Computed values

According to PBEsol+DMFT, Mn$_{3}$Ni$_{5}$ intermetallic (space group Cmmm) (-1% uniaxial strain along [010]) has a max. long-lived d moment (PM state) of 3.413 Bohr magnetons and a maximum instantaneous local moment of a d shell of 3.596 Bohr magnetons.